molybdenum disilicide (I4/mmm), at stoichiometry / PBEsol + transition-state theory with r²SCAN vibrations (remark: the same calculation in r2SCAN missed its lab check on diffusion in compounds; a lower path may exist; may not be converged with the cell's size) / activation energy for net-transport (non-tracer) diffusion of Mo along the c axis at 300 °C 8.45 eV / lg D of Mo parallel to c at 100 °C, mass-transport diffusivity rather than tracer diffusivity, D in cm² s⁻¹ -111.8 / lg D of Mo parallel to c at 300 °C, mass-transport diffusivity rather than tracer diffusivity, D in cm² s⁻¹ -72.0 / lg D of Mo parallel to c at 400 °C, mass-transport diffusivity rather than tracer diffusivity, D in cm² s⁻¹ -60.9